DFT results

According to SCAN, ordered AlP0.5Sb0.5 [P3m1] has a calculated electronic band gap of 0.63 eV. According to hybrid DFT (HSE06), a sheet of BiSbSTe2 (+1% biaxial strain in its plane) (remark: doubtful: the step to a band edge, which was taken from another method's bands, may not hold here) has a calculated electronic band gap of 1.13 eV. According to HSE06@PBE, Pb3HfSn2O9 [P4/mmm] has a calculated electronic band gap of 3.70 eV. When InPt3 (Pm-3m) is measured, the band gap is 0 eV (Cu3Au type, a metal, no gap). According to r2SCAN+rVV10, L12 InPt3 has a calculated electronic band gap of 0.00 eV. According to HSE06@PBE, Li2Sr2CTe [Pmn21] (ε_[100] = +1.6%, uniaxial) has a calculated electronic band gap of 1.24 eV. Experiment gives MgTiO3 (R-3) a band gap of 3.7 eV (geikielite). According to hybrid DFT (HSE06), geikielite (MgTiO3) [R-3] has a calculated electronic band gap of 5.30 eV. At the HSE06+D3(BJ)-ATM level, ordered Sn0.2Si0.8C [R3m] shows a calculated electronic band gap of 1.17 eV. At the DFT-PBE level, matlockite-type CaFCl shows a calculated electronic band gap of 5.66 eV. Experiment gives LiGaO2 (orthorhombic, Pna21) a band gap of 5.6 eV. According to HSEsol, LiGaO2 [P4mm] has a calculated electronic band gap of 1.64 eV. According to DFT-PBE, AgAuS [Fddd] (+2.4% (001) biaxial strain, out-of-plane dimension fixed) (remark: doubtful: the k-points may have missed a band edge, or a crossing of bands) has a calculated electronic band gap of 0.43 eV. At the DFT-PBE level, Ru2NiAl3 [Pmmm] (ε_[100] = +1.5%, uniaxial) shows a calculated electronic band gap of 0.00 eV. Measurements on HfSiO4 (amorphous) find a band gap of 6.0 eV. According to GW (G₀W₀@PBE), HfSiO4 [I-4m2] has a calculated electronic band gap of 6.20 eV. According to RPBE, NbMoN2 [Pmm2] (on the lattice of WMoN2) has a calculated electronic band gap of 0.00 eV. As measured, In0.5Ga0.5As (alloy) has a band gap of 0.8 eV (polycrystal, 100 K, direct, n = 5e16 to 2.5e18 cm-3, photoconductivity). At the DFT-PBEsol level, CuAu-I ordered In0.5Ga0.5As [P-4m2] ((001) plane strained biaxially by +0.8%) shows a calculated electronic band gap of 0.00 eV. According to DFT (LDA), Hf4CN3 [Pmmm] has a calculated electronic band gap of 0.00 eV. Measurements on SrTiO3 (Pm-3m) find a band gap of 3.2 eV (298 K). At the HSEsol level, cubic SrTiO3 [Pm-3m] shows a calculated electronic band gap of 3.22 eV.